DFT results

Formula & Space group & Method & Result \\
\hline
AlHf & P4/mmm & PET-MAD-S 1.6 (machine-learned potential) & elastic stiffness coefficient c$_{44}$ 97.33 GPa; Poisson's ratio (Hill) 0.268; speed of sound (longitudinal, polycrystalline) 4.603 km s⁻¹; shear sound speed (polycrystalline) 2.590 km s⁻¹; Debye temperature derived from elastic moduli 324.9 K \\
GaIn$_{3}$Se$_{2}$S$_{2}$ & R3m & MACE-MPA-0+D3(BJ) (machine-learned potential) & elastic stiffness coefficient c$_{44}$ 13.16 GPa; Poisson's ratio (Hill) 0.254 \\
Li$_{5}$MgP & P4/mmm & PET-OMat-S (machine-learned potential) & elastic stiffness coefficient c$_{44}$ 8.44 GPa; Poisson's ratio (Hill) 0.278; speed of sound (longitudinal, polycrystalline) 5.792 km s⁻¹; shear sound speed (polycrystalline) 3.212 km s⁻¹; Debye temperature derived from elastic moduli 402.9 K \\
MnCdPI & P3m1 & PET-OMat-S (machine-learned potential) & elastic stiffness coefficient c$_{44}$ 1.66 GPa; Poisson's ratio (Hill) 0.428 \\